According to RPBE//r2SCAN+rVV10, the reaction O-SiH(NMe2)2* + H2O → O-SiH(NMe2)(OH)* + HNMe2 (co-reactant's ligand exchange; following O-H* + SiH(NMe2)3 → O-SiH(NMe2)2* + HNMe2; the grafted Si is bonded to one O of the surface) on amorphous SiO2 with a surface OH concentration of 4.1 per nm² (periodic surface cell, 1.45 nm²) (remark: r2SCAN+rVV10 missed its lab check on barriers; a higher saddle may lie on the way; one patch of a glass that a learned potential made) has a transition-state energy relative to the adsorbed state of 0.33 eV, a saddle-point energy relative to the separated reactants of 0.23 eV and an overall activation energy, largest rise from any state to a later one, with desorption included of 0.45 eV.

According to ωB97M-V//r2SCAN+rVV10 with a CCSD(T) cluster correction, the etch step (*Si)SiF3 + H2O(g) → *SiH + SiF3(OH)(g) (H2O breaking the last Si-Si back bond; once the site has reacted with 2 HF) on Si(111), with one H on each top Si atom (1.15 nm² cell) (remark: r2SCAN+rVV10 missed its lab check on barriers; a lower path may exist) has a ΔE‡ relative to the adsorbed state of 1.81 eV, a transition-state energy vs. reactants at infinite separation of 1.60 eV and an ETS − E_products(ads) of 3.39 eV.

At the HSE06-D3(BJ)//r2SCAN+rVV10 level, the reaction Si3H8(g) + H* → Si2H5* + SiH4(g) (exchange with a surface group; the molecule's Si atom gives one of its own H atoms to the leaving group, and takes the surface's) at a surface Ge atom next to Si on hydrogen-terminated Si(001)-2×1 surface (periodic surface cell, 2.36 nm²) (remark: not checked against measurements) shows a transition-state energy relative to the adsorbed state of 1.82 eV, a saddle-point energy relative to the separated reactants of 1.16 eV, a barrier for the back reaction of the adsorbed products of 2.10 eV and an overall activation energy, largest rise from any state to a later one, with desorption included of 1.82 eV.